Calculations on SrPdP2O8 (No. 15) (at 600 kelvin) with r2SCAN meta-GGA yield a median mean free path Λ of thermal energy carriers of 9.2 nm, a median speed of heat-carrying phonons of 2.9 km s⁻¹ and a median phonon lifetime (heat-carrying modes) of 3.0 ps.